r2SCAN meta-GGA run on Ge2Pd2SSe (P2_1) finished: ΔH_mix relative to PdGeS (Pca21) and PdGeSe (Pca21) = 8.820 meV per atom